First-principles data

Q: What does r2SCAN+U give for LiTl₂CoF₆ (space group Immm, No. 71)?
A: The net moment is 0.00 μB per atom.

Q: What does DFT (r2SCAN) give for Sc₆AuAl₃ (space group P2₁/m, No. 11)?
A: The net moment is 0.11 μB per atom.

Task: estimate the r2SCAN+rVV10 result for Na2CaNpSe4 (space group P2/m).
Answer: net moment 0.00 μB per atom

Task: estimate the r2SCAN+rVV10 result for Sr₂Cu₂Cl₇ (space group C2/m, No. 12).
Answer: net moment 0.09 μB per atom